First-principles data

LiLa2AgO2Te2 in P-4m2, No. 115 | EV93 | relative permittivity εr (electronic contribution, averaged over directions): 7.198 | isotropically averaged refractive index n(λ → ∞): 2.683 | birefringence n∥ − n⊥ relative to the optic axis: -0.092
Mo2RuCo in P4/mmm | MACE-MPA-0 (machine-learned potential) (remark: without LO-TO splitting) | highest-frequency Γ mode without LO–TO splitting: 182 1/cm
Sn2TiTe2Se4 in C2/m, -3% biaxial strain in the (001) plane | r2SCAN+rVV10 | volume per atom: 27 Å3/atom
CSi3 in P-4m2 | MACE-MPA-0 (machine-learned potential) (remark: doubtful: it relaxed to a cell whose proportions differ from the given one's by over 8%) | B0: 110 GPa
MnFe5Ni in R3m, No. 160 | MACE-MPA-0 (machine-learned potential) (remark: without LO-TO splitting) | highest-frequency Γ mode without LO–TO splitting: 229 1/cm
Pb2ScBiSn2O9 in Cmmm | DFT-PBEsol (remark: doubtful) | CBM effective mass: 0.40 m0
CaTeSe2 in P4mm, No. 99 | DFT-PBEsol | volume per atom: 27 Å3/atom
FeCo2Al3 in I4/mmm, No. 139, I4/mmm order with 67% unlike pairs | MACE-MPA-0 (machine-learned potential) | volume per atom: 12 Å3/atom